First-principles data

crystal	symmetry	method	result
Ca2InSi	P21/m	r²SCAN	worst-axis ρ_0λ 79.4 ×10⁻¹⁶ Ω m²
ErAuIn	P-62m	r²SCAN	worst-axis ρ_0λ 72.2 ×10⁻¹⁶ Ω m²
Ti3NiRhIrGa3	P-6, #174	r²SCAN	worst-axis ρ_0λ 147 ×10⁻¹⁶ Ω m²
Mg14NiCu	Amm2, #38	r²SCAN	worst-axis ρ_0λ 16.2 ×10⁻¹⁶ Ω m²
V5MoRu4	P4/mmm, #123	r²SCAN	worst-axis ρ_0λ 12.0 ×10⁻¹⁶ Ω m²; degree of transport spin polarisation 26 %
SrTi2Pt2	I4/mmm, #139	r²SCAN	worst-axis ρ_0λ 23.3 ×10⁻¹⁶ Ω m²
TiV4Al	Cmmm, #65	r²SCAN	worst-axis ρ_0λ 37.3 ×10⁻¹⁶ Ω m²
MgPd5Pt6	Immm	r²SCAN	worst-axis ρ_0λ 9.68 ×10⁻¹⁶ Ω m²